Calculated properties

We ran HSE06 on Y on As's site in zircon-type YAsO4 (I41/amd) and found that its E(+4/+3) - E_VBM is 0.29 eV and its E_CBM - E(+4/+3) is 5.82 eV.
We ran HSE06 on a Cr dopant on a Ge site in α-cristobalite GeO2 (P4_12_12) and found that its E(+2/+1) - E_VBM is 0.31 eV, its E_CBM - E(+2/+1) is 5.14 eV, its E(+1/0) - E_VBM is 1.99 eV, its E_CBM - E(+1/0) is 3.46 eV, its E(0/-1) - E_VBM is 4.75 eV and its E_CBM - E(0/-1) is 0.70 eV.
We ran r²SCAN with HSE06 band edges on the Se vacancy in ZnCu2SiSe2S2 (C2) and found that its E(+2/0) - E_VBM is 0.29 eV, its E_CBM - E(+2/0) is 1.76 eV, its E(0/-1) - E_VBM is 1.16 eV, its E_CBM - E(0/-1) is 0.90 eV, its E(-1/-2) - E_VBM is 1.70 eV and its E_CBM - E(-1/-2) is 0.36 eV.
We ran HSE06 on the Cu vacancy in InCuSeS (Cc) and found that its E(0/-1) - E_VBM is 0.05 eV and its E_CBM - E(0/-1) is 0.95 eV.
We ran HSE06 on a Li dopant on a Mg site in HgMgS2 (P3m1) (remark: further charges may be stable) and found that its E(+3/-1) - E_VBM is 0.40 eV and its E_CBM - E(+3/-1) is 1.33 eV.
When O vacancy in Rb2Li2SiO4 (P-1) (site 2i at 0.23 0.21 0.9) is calculated with DD-RSH-CAM (remark: further charges may be stable), the E(+2/+1) - E_VBM is 4.51 eV, the E_CBM - E(+2/+1) is 3.72 eV, the E(+1/0) - E_VBM is 4.79 eV and the E_CBM - E(+1/0) is 3.44 eV.
When interstitial Hf in Cu2HfSe3 (C2/m) is calculated with HSE06, the E(+4/+3) - E_VBM is 0.56 eV and the E_CBM - E(+4/+3) is 0.71 eV.
We ran HSE06 on a Si dopant on an Al site in Al2CuAgSe4 (I-42m) (remark: further charges may be stable) and found that its E(+1/-1) - E_VBM is 1.54 eV and its E_CBM - E(+1/-1) is 0.21 eV.